formula  symmetry  case  functional  formation energy [eV atom⁻¹]  measured
U2Cu3Al  P63/mmc  no spin  r²SCAN  0.02  -
Zr2Pd2In  P4/mbm, No. 127  -  r²SCAN  -0.72  -
PbO2  P-3m1, No. 164  -  HSE06+D3  -0.64  PbO2 (plattnerite, P42/mnm): formation enthalpy -277.4 kJ/mol (298.15 K)
SrLaTiMoO6  Pc  -  HSE  -2.97  -
ScAg4  I4/m, No. 87  -  GGA-PBE  -0.21  -
Cs5Au7As4  P-3m1, No. 164  -  r²SCAN  -0.53  -
TaCoP  P-62m  -  r²SCAN  -0.72  -
LaGa2Al2  I4/mmm  -  r²SCAN  -0.55  -
Mn3O4  Pbcm  -  r2SCAN+U  -2.02  Mn3O4 (spinel): formation enthalpy -331.4 kcal/mol, or -2.053 eV/atom (298 K)
Li2BeSiO4  I-4, No. 82  -  r2SCANh  -2.83  -
BaYFe4O7  P1, No. 1  -  r2SCAN+U  -2.23  -
ordered MnSe0.5S0.5  P-6m2, No. 187  -  r²SCAN  -1.00  -
KAl2F7  P4/mmm, No. 123  -  r²SCAN  -3.68  -
Sr2Ni3Sb2O12  C2/m  -  r²SCAN  -1.78  -
Rb2KNaS4  P-6m2, No. 187  -  r2SCAN+rVV10  -1.05  -
Rb4NaYO4  P21212  -  r²SCAN  -1.84  -
Li4BeZnGe2  R3m, No. 160  -  r²SCAN  -0.29  -
LaTcGe  P4/nmm, No. 129  -  r²SCAN  -0.55  -
hexagonal YFeO3  P6_3/mmc, No. 194  -  r2SCAN+rVV10  -2.82  -
Mn4Ir4P  P4/nmm, No. 129  -  r²SCAN  -0.45  -
Ba2FeOsO6  Fm-3m, No. 225  -  GGA-PBE  -1.90  -
YTa2B2C  I4/mmm  -  r²SCAN  -0.25  -
ZrTiAg  I4mm  -  r²SCAN  -0.05  -
CsAlF4  P4/mmm  -  r²SCAN  -3.66  -
CsLuF4  Fd-3m, No. 227  -  PBE0  -3.58  -
Sr3O2Cl2  R-3m, No. 166  -  r2SCAN+rVV10  -2.84  -
Ba3UAs4  I-43m, No. 217  -  GGA-PBE  -0.68  -
NaMgCoF5  Cm, No. 8  -  GGA-PBE  -2.58  -
CeFe2B2C  I4/mmm  -  r²SCAN  -0.34  -
Ta4Ni  I4/m  -  GGA-PBE  -0.01  -
NpFeSi2  Cmcm, No. 63  -  r²SCAN  -0.44  -
BaPtO3  P6_3mc, No. 186  -  r²SCAN  -1.72  -